With r2SCAN+rVV10, we obtain for the reaction [C4H7O2]* + MoO2Cl2 → Cl* + [C4H7O2]MoO2Cl at a full inhibitor layer of butanoic acid (bound by nPrCOOH + OH* → C4H7O2* + H2O; 3.4 per nm²), less one molecule per cell, on amorphous SiO2 with 4.1 OH per nm² (1.45 nm² cell) (remark: not checked against measurements; one patch of a glass that a learned potential made; the separated products may be too high; the slab has a lower form) a reaction energy between isolated reactants and isolated products of 0.71 eV.
Calculations on the reaction Al(C2H5)3Br* → Al(C2H5)3* + Br* on Al-terminated γ-TiAl(110) with rev-vdW-DF2 (remark: this method puts whole depositions too far uphill) yield an energy of reaction with all species adsorbed separately of -0.11 eV.
With RPBE//rev-vdW-DF2, we obtain for the reaction Me-amd* + H2O* → HMe-amd* + OH* on Ru(0001) (HMe-amd: N,N'-dimethylacetamidine, Me-amd: N,N'-dimethylacetamidinate) (remark: not checked against measurements) an energy of reaction with all species adsorbed separately of 0.14 eV.
With RPBE//rev-vdW-DF2, we obtain for the RhCl(PF3)2* + AlCl3* → Rh(PF3)2* + AlCl4* step on the (110) surface of RhAl with mixed Al/Rh termination (remark: this method puts whole depositions too far uphill) an energy of reaction with all species adsorbed separately of -0.55 eV.
With r2SCAN+rVV10//rev-vdW-DF2, we obtain for the decomposition of surface-bound BH2F to surface-bound BHF and hydrogen adatom on W(110) (remark: not checked against measurements) an energy of reaction with all species adsorbed separately of -0.49 eV.
With optB88-vdW//rev-vdW-DF2, we obtain for the reaction cyclo[C(O)CH2CH2CHCHCH2CH2CH]* → cyclo[C(O)CH2CHCHCHCH2CH2CH]* + H* on Cu(111) (remark: not checked against measurements) an energy of reaction with all species adsorbed separately of 0.47 eV.
With r2SCAN+rVV10//rev-vdW-DF2, we obtain for the reaction AlH2* → AlH* + H* on Al-terminated RuAl(100) (remark: this method puts whole depositions too far uphill) an energy of reaction with all species adsorbed separately of 0.71 eV.
Calculations on the reaction CH3I(a) → CH3(a) + I(a) on IrSi(011), Si termination, b < a < c axis convention with RPBE//rev-vdW-DF2 (remark: not checked against measurements) yield an energy of reaction with all species adsorbed separately of -1.79 eV.
Calculations on the reaction chain-C6* → 2 CCC* on Ru/Si-terminated CsCl-type RuSi(110) (chain-C6: a chain of bare carbon atoms) with r2SCAN+rVV10//rev-vdW-DF2 (remark: not checked against measurements) yield an energy of reaction with all species adsorbed separately of 0.48 eV.
With optB88-vdW//rev-vdW-DF2, we obtain for the reaction H2* + O* → OH* + H* on Si-terminated tetragonal MoSi2(112) (remark: not checked against measurements) an energy of reaction with all species adsorbed separately of -0.84 eV.
Calculations on the reaction Al(CH3CH(CH2)CH3)2(iPr-amd)* → Al(CH3CH(CH2)CH3)(iPr-amd)* + CH3CH(CH2)CH3* on Al-terminated θ-CuAl2(001) (iPr-amd: N,N'-diisopropylacetamidinate) with optB88-vdW//rev-vdW-DF2 (remark: this method puts whole depositions too far uphill) yield an energy of reaction with all species adsorbed separately of -0.64 eV.
With r2SCAN+rVV10, we obtain for the reaction Ti-O + HF → Ti-F + H-O of one molecule with one Ti-O bond in glassy TiO2 (mean value for 3 representative bonds) (remark: this method missed its lab check on reaction energies; a learned potential made the glass; the search is unsure in glasses with a metal; many such bonds gave no path; at some sites the attacked bond doesn't fully break) a product-state energy with the free molecule plus empty glass as the zero of energy (negative = more stable) of -0.08 eV.